Calculated properties

We ran OFR2 on Fe substituting for Cu in Ca3Ni4Cu4 [I-42m] (1 in 12) (remark: doubtful: it includes the strain energy of another functional's geometry) and found that its substitution energy is 0.16 eV.
When a substitutional Si impurity at the As site in TaAs [I4_1md, no. 109] (1 in 18) is calculated with PET-OMat-S (machine-learned potential), the substitution energy is 0.58 eV.
We ran r2SCAN+D3(BJ) on a substitutional O impurity at the S site (3-fold site) in Zn2SrK2S4 [C2/m, no. 12] (1 in 24) (remark: doubtful: it includes the strain energy of another functional's geometry) and found that its substitution energy is -0.34 eV.
When a substitutional P impurity at the Se site (3-fold site) in CuBSe2 [C2/m, no. 12] (1 in 16) is calculated with PBEsol, the substitution energy is 0.74 eV.